Simulation summary

Task: estimate the HSE06 with spin–orbit coupling result for the GaSb0.8125As0.1875–Ga0.875Al0.125Sb heterointerface grown on InAs(001).
Answer: electron barrier from the first layer into the second 0.317 eV, hole barrier from the first layer into the second -0.005 eV, calculated first layer's gap 0.422 eV and calculated second layer's gap 0.733 eV

Q: What does r2SCAN+rVV10 give for P6/mmm YSi2(10-11) on Cmc21 WP2(111)?
A: The work of separation is 2.09 J/m², the shortest distance across is 2.43 Å and the contact potential is -0.54 eV.

Task: estimate the r2SCAN+rVV10 with HSE06 band edges result for C2/c Bi2Se3O10(100) on P-4m2 Si3Ge(110) [diamond structure (100)].
Answer: valence offset (film less substrate) -1.54 eV

Q: What does r2SCAN+rVV10 with HSE06 band edges give for fcc Cu(100) on top of monoclinic ZnWO4(110) (remark: this method failed a lab check: a barrier's change between two metals on one substrate)?
A: The electron barrier is 0.80 eV and the hole barrier is 3.55 eV.

Task: estimate the r2SCAN+rVV10 result for orthorhombic La2TiO5(100) covered by anti-ThCr2Si2-type La2BiO2(101) (remark: this method failed a lab check: work of separation).
Answer: work of separation 1.24 J/m²

Q: What does r2SCAN+rVV10 give for rhombohedral TlBiS2(0001) covered by hexagonal Zr5Si3(0001) (remark: this method failed a lab check: work of separation)?
A: The work of separation is 1.94 J/m².

Task: estimate the DFT (r2SCAN) result for an amorphous Y0.8Ta0.2O1.7/SiGe3 stack (remark: a learned potential made the glass; this method failed its lab check).
Answer: insulator density 5.761 g/cm³ and insulator's optical permittivity 3.906

Q: What does r2SCAN+rVV10 with HSE06 band edges give for ZrSe2 on Mo0.75W0.25Te2 (remark: unreliable, as it has next to no gap)?
A: The electron barrier from the lower sheet into the upper is -1.097 eV.